Calculated properties

We ran PBEsol + dilute-defect thermodynamics on Lu on Al's site in Al3Lu in Pm-3m (remark: not checked against measurements) and found that its apparent defect formation energy at 300 °C, stoichiometric composition is 2.07 eV, its Arrhenius formation energy at 300 °C in Al-rich material (0.2 at.% excess Al) is 3.67 eV and its Arrhenius formation energy at 300 °C in Lu-rich material (0.2 at.% excess Lu) is 0.00 eV.